Calculated properties

| crystal | space group | system | method | result |
|---|---|---|---|---|
| CN₂VZr₂ | P3m1, trigonal | - | PET-OMAD-S (machine-learned potential) | lowest optical phonon at the zone centre (negative if imaginary) 144.3 cm⁻¹ |
| O₆PbSr₂Zr | Fm3̄m, cubic | - | PBEsol | lowest optical phonon at the zone centre (negative if imaginary) -188.4 cm⁻¹ |
| MgZn2O3 | Imm2 | -1.2% uniaxial strain along [001] | PBEsol | lowest optical phonon at the zone centre (negative if imaginary) 120.9 cm⁻¹; mean electronic relative permittivity 4.160; long-wavelength refractive index (mean over directions) 2.039 |
| ordered Cd₀.₅Hg₀.₅S₀.₅Te₀.₅ | Pmm2, orthorhombic | - | PET-OMAD-S (machine-learned potential) | lowest optical phonon at the zone centre (negative if imaginary) 20.19 cm⁻¹ |